Simulation summary

formula	symmetry	method	energy of formation [eV/atom]	measured
MgCu2Be3	R3m	r²SCAN	-0.09	-
lithium rhodium boride (Li$_7$Rh$_7$B$_4$)	No. 65	r²SCAN	-0.44	-
Ba5 F10 H2 Se3	No. 1	r²SCAN+rVV10	-3.12	-
RuCrSr₂O₆	P4/mmm	r²SCAN	-2.38	-
Ag2SnTe3	P-3m1	r²SCAN+rVV10	-0.12	-
copper iron sulfide (Cu$_4$FeS$_5$)	No. 44	GGA-PBE	-0.26	-
1T-LiTiS2	P-3m1	r²SCAN	-1.63	-
La-Tc-Rh-Ga compound LaTcRh$_2$Ga$_2$	No. 65	r²SCAN	-0.58	-
potassium bismuth bromide (K$_3$Bi$_2$Br$_9$)	No. 150	r²SCAN+rVV10	-1.30	-
Hg3 S1 Se3 Tl2	No. 2	HSE06+D3	-0.32	-
neptunium manganese silicide (NpMn$_2$Si$_2$)	No. 139	r²SCAN	-0.57	-
Eu2ZnSi3	P6/mmm	r²SCAN	-0.61	-
barium calcium gold germanide (BaCaAu$_2$Ge$_2$)	No. 164	GGA-PBE	-0.68	-
Br1 Hg1 I1	No. 4	r²SCAN+D4	-0.44	-
tialite (Al$_2$TiO$_5$)	-	r²SCAN	-3.29	formation enthalpy = -2625.5 kJ/mol (298 K)
M-type LuTaO$_4$	-	GGA-PBEsol	-3.29	-